First-principles data

crystal & case & method & remark & result \\
\hline
diamond (C) & substitutional gold dopant (Au_C), charge +1, spin 1, about C3v symmetry, nucleus: C with 3 C at 1.50 Å and 1 Au at 1.90 Å, 1.9 Å from the atom with the most spin & HSE06 & - & carbon-13 contact hyperfine coupling -3.67 MHz; dipolar ¹³C hyperfine coupling constant T (A∥ = a_iso + 2T) -1.63 MHz; net unpaired spin inside the atomic Voronoi polyhedron -0.010 electrons; PAW-sphere s spin population of the atom -0.001 electrons; site-projected net spin of p character (PAW sphere) -0.013 electrons \\
4H-SiC & sulfur-titanium pair (S_C–Ti_Si), 4H polytype, charge +1, spin 1/2, on the quasi-cubic site of C and the quasi-cubic site of Si, about Cs symmetry, nucleus: C with 4 Si at 1.87 to 1.89 Å, 4.05 Å from the atom with the most spin, mean of 2 alike & r2SCAN on HSE06 geometries & not fully relaxed; in a test radical the isotropic part was over 25% off the all-electron value & carbon-13 contact hyperfine coupling 17.1 MHz; dipolar ¹³C hyperfine coupling constant T (A∥ = a_iso + 2T) 1.01 MHz \\